Computed values

PET-OMAD-S (machine-learned potential) gives trigonal ordered Sn0.25Si0.5Ge0.25 [No. 156] an energy of mixing from SnSi3 and SnGe3 in the P3m1 structure of 12.71 meV/atom.